According to r²SCAN+rVV10, one H2O molecule in low-density amorphous SiO$_{2}$ (at one cell's lowest site, centred 2.99 Å from the nearest atom of the undisturbed glass, closest contact H to O 2.39 Å, at rest) (remark: the glass is a bond-switching model) has a rigid-host harmonic frequency ω of guest mode 7 (in descending order of frequency) of 130 cm-1, a rigid-host harmonic frequency ω of guest mode 8 (in descending order of frequency) of 100 cm-1 and a rigid-host harmonic frequency ω of guest mode 9 (in descending order of frequency) of 60 cm-1.
According to r²SCAN+rVV10, one CH4 molecule in Si$_{40}$C$_{44}$H$_{60}$ model of a-SiC:H at 42 at% H (at one cell's lowest site, centred 2.2 Å from the nearest atom of the undisturbed glass, closest contact H to H 1.89 Å, at rest) (remark: the glass is a bond-switching model) has a maximum guest harmonic frequency in the frozen-host approximation of 3170 cm-1, a 2nd highest harmonic normal-mode frequency of the gas species with the glass network fixed of 3150 cm-1, an ω$_{harm}$ of the guest (3rd highest mode, fixed host) of 3130 cm-1, a rigid-host harmonic frequency ω of guest mode 4 (in descending order of frequency) of 3020 cm-1, a rigid-host harmonic frequency ω of guest mode 5 (in descending order of frequency) of 1540 cm-1 and a rigid-host harmonic frequency ω of guest mode 6 (in descending order of frequency) of 1540 cm-1.
According to r²SCAN+rVV10, one He atom in hydrogenated amorphous carbon (a-C:H) with 36% H (modelled as C96H54) (at one cell's bottleneck, in a ring of 23 C atoms, centred 1.66 Å from the nearest atom of the undisturbed glass, closest contact He to H 1.74 Å, at the transition state) (remark: the glass is a bond-switching model) has a maximum guest harmonic frequency in the frozen-host approximation of 560 cm-1 and a 2nd highest harmonic normal-mode frequency of the gas species with the glass network fixed of 400 cm-1.
At the r²SCAN+rVV10 level, one CO2 molecule in amorphous SiOCN with 11 at.% H (Si$_{40}$O$_{40}$N$_{18}$C$_{10}$H$_{14}$ model) (at one cell's bottleneck, in a ring of 8 Si, 2 C, 1 N and 5 O atoms, centred 1.86 Å from the nearest atom of the undisturbed glass, closest contact C to H 2.35 Å, at the transition state) (remark: the glass is a bond-switching model; for the intact gas, which may also react with the glass) shows a rigid-host harmonic frequency ω of guest mode 7 (in descending order of frequency) of 160 cm-1 and a rigid-host harmonic frequency ω of guest mode 8 (in descending order of frequency) of 120 cm-1.
According to r²SCAN+rVV10, one NO molecule in hydrogenated amorphous SiCN with 39 atomic percent hydrogen (simulated as Si$_{36}$N$_{22}$C$_{28}$H$_{54}$) (at one cell's bottleneck, centred 2.06 Å from the nearest atom of the undisturbed glass, closest contact N to H 2.21 Å, at the transition state) (remark: the glass is a bond-switching model; the search can miss sites where the gas takes an electron or reacts; the barrier is only a lower bound for its path; the top is approximate, as no saddle converged) has a maximum guest harmonic frequency in the frozen-host approximation of 1920 cm-1, a 2nd highest harmonic normal-mode frequency of the gas species with the glass network fixed of 220 cm-1, an ω$_{harm}$ of the guest (3rd highest mode, fixed host) of 150 cm-1, a rigid-host harmonic frequency ω of guest mode 4 (in descending order of frequency) of 100 cm-1 and a rigid-host harmonic frequency ω of guest mode 5 (in descending order of frequency) of 70 cm-1.
According to r²SCAN+rVV10, one Xe atom in FSG dielectric (SiOF) with [F] = 7 at.% (Si$_{36}$F$_{8}$O$_{68}$) (at one cell's lowest site, centred 2.98 Å from the nearest atom of the undisturbed glass, closest contact Xe to F 3.19 Å, at rest) (remark: the glass is a bond-switching model) has a maximum guest harmonic frequency in the frozen-host approximation of 70 cm-1, a 2nd highest harmonic normal-mode frequency of the gas species with the glass network fixed of 60 cm-1 and an ω$_{harm}$ of the guest (3rd highest mode, fixed host) of 30 cm-1.
At the r²SCAN+rVV10 level, one He atom in vitreous TiO$_{2}$ (at one cell's lowest site, centred 2.41 Å from the nearest atom of the undisturbed glass, closest contact He to O 2.46 Å, at rest) (remark: a learned potential made the glass) shows a maximum guest harmonic frequency in the frozen-host approximation of 320 cm-1, a 2nd highest harmonic normal-mode frequency of the gas species with the glass network fixed of 270 cm-1 and an ω$_{harm}$ of the guest (3rd highest mode, fixed host) of 210 cm-1.
At the r²SCAN+rVV10 level, one NO molecule in phosphosilicate glass with one P to eight Si (modelled as Si32P4O74) (at one cell's lowest site, centred 2.77 Å from the nearest atom of the undisturbed glass, closest contact N to O 2.64 Å, at rest) (remark: the glass is a bond-switching model; the search can miss sites where the gas takes an electron or reacts) shows a maximum guest harmonic frequency in the frozen-host approximation of 1970 cm-1, a 2nd highest harmonic normal-mode frequency of the gas species with the glass network fixed of 200 cm-1, an ω$_{harm}$ of the guest (3rd highest mode, fixed host) of 140 cm-1, a rigid-host harmonic frequency ω of guest mode 4 (in descending order of frequency) of 80 cm-1, a rigid-host harmonic frequency ω of guest mode 5 (in descending order of frequency) of 60 cm-1 and a rigid-host harmonic frequency ω of guest mode 6 (in descending order of frequency) of 50 cm-1.
According to r²SCAN+rVV10, one NH3 molecule in hydrogenated amorphous silicon, with 10% H (modelled as H12Si108) (at one cell's bottleneck, in a ring of 10 Si atoms, centred 1.32 Å from the nearest atom of the undisturbed glass, closest contact H to H 1.62 Å, at the transition state) (remark: a learned potential made the glass; for the intact gas, which may also react with the glass; a lower path may be missing) has a rigid-host harmonic frequency ω of guest mode 7 (in descending order of frequency) of 700 cm-1, a rigid-host harmonic frequency ω of guest mode 8 (in descending order of frequency) of 450 cm-1, a rigid-host harmonic frequency ω of guest mode 9 (in descending order of frequency) of 380 cm-1, a rigid-host harmonic frequency ω of guest mode 10 (in descending order of frequency) of 350 cm-1 and a rigid-host harmonic frequency ω of guest mode 11 (in descending order of frequency) of 310 cm-1.
According to r²SCAN+rVV10, one Ne atom in amorphous organosilicate dielectric (SiCOH) averaging 0.67 methyl groups per silicon atom (simulated as Si$_{27}$C$_{18}$O$_{45}$H$_{54}$) (at one cell's bottleneck, centred 1.91 Å from the nearest atom of the undisturbed glass, closest contact Ne to H 2.45 Å, at the transition state) (remark: the glass is a bond-switching model; a lower path may be missing) has a maximum guest harmonic frequency in the frozen-host approximation of 130 cm-1 and a 2nd highest harmonic normal-mode frequency of the gas species with the glass network fixed of 70 cm-1.
According to r²SCAN+rVV10, one Ne atom in organosilicate glass (SiCOH) with CH3/Si = 1 (Si$_{22}$C$_{22}$O$_{33}$H$_{66}$ model) (at one cell's lowest site, centred 2.6 Å from the nearest atom of the undisturbed glass, closest contact Ne to H 2.62 Å, at rest) (remark: the glass is a bond-switching model) has a maximum guest harmonic frequency in the frozen-host approximation of 60 cm-1 and a 2nd highest harmonic normal-mode frequency of the gas species with the glass network fixed of 40 cm-1.
According to r²SCAN+rVV10, one Cl2 molecule in hydrogenated amorphous silicon carbonitride (SiCN:H) with 21% H (modelled as Si46N32C26H28) (at one cell's lowest site, centred 1.57 Å from the nearest atom of the undisturbed glass, closest contact Cl to N 2.03 Å, at rest) (remark: the glass is a bond-switching model; for the intact gas, which may also react with the glass; the gas is partly an ion, which semilocal DFT favours) has a maximum guest harmonic frequency in the frozen-host approximation of 360 cm-1, a 2nd highest harmonic normal-mode frequency of the gas species with the glass network fixed of 310 cm-1, an ω$_{harm}$ of the guest (3rd highest mode, fixed host) of 250 cm-1, a rigid-host harmonic frequency ω of guest mode 4 (in descending order of frequency) of 210 cm-1, a rigid-host harmonic frequency ω of guest mode 5 (in descending order of frequency) of 160 cm-1 and a rigid-host harmonic frequency ω of guest mode 6 (in descending order of frequency) of 100 cm-1.